DFT results

Ba3Lu4O9 (#146) by r2SCAN+D3(BJ)-ATM (remark: doubtful: it includes the strain energy of another functional's geometry) => formation energy per atom -3.5 eV per atom
Ti2WIn (#123), +3% uniaxial strain along [110] by r²SCAN => DOS near E_F (about ±0.2 eV) 0.591 states/eV per atom, mean carrier speed at the Fermi energy 3.543 10⁵ m/s, strain energy E_s 9.833 meV per atom, tension-positive uniaxial stress 5.984 GPa
FeMn2Pt2Ni4 (Immm) by BLYP (remark: not the ground state) => DOS near E_F (about ±0.4 eV) 1.334 states/eV per atom, near-E_F spin polarization 12.37 %, maximum atom-resolved spin moment 2.859 Bohr magnetons
CSi4 (#119) by PET-OMat-S (machine-learned potential) (remark: without LO-TO splitting) => top zone-centre optical mode 635 1/cm
Ag3ZrF7 (#8) by GGA-PBEsol => lowest Γ-point phonon frequency excluding acoustic modes (imaginary reported as negative) 33.00 1/cm, ⟨ε_∞⟩ 3.284, mean long-wavelength refractive index 1.812
CaOsRuO6 (#149), on the lattice of SrOsRuO6 by r²SCAN (remark: doubtful) => lowest Γ-point phonon frequency excluding acoustic modes (imaginary reported as negative) 138.7 1/cm
Ca2Mg3CdSb4 (#8) by GGA-PBEsol => harmonic mean of the directional hole effective masses 0.186 m₀, polycrystalline shear modulus in the Voigt-Reuss-Hill approximation 26.46 GPa, E_VRH 65.96 GPa, frequency of the highest optical mode at Γ in the computed cell 269.9 1/cm, excess enthalpy over a mechanical mixture of P-3m1 CaMg2Sb2 and P-3m1 CaCd2Sb2 -4.658 meV per atom, Poisson's ratio (Voigt–Reuss–Hill average) 0.246
LaNaSeTe (#166) by r²SCAN => formation energy per atom -1.8 eV per atom